| compound | space group | theory | result |
|---|---|---|---|
| tetragonal Nb4Al3 | I4/mmm | PET-OMat-S (machine-learned potential) | formation energy from the elements -0.16 eV/atom |
| monoclinic Ga3SbSe2Te4 | Pm | r²SCAN+D3(BJ) | V/N 28.2 Å^3/atom |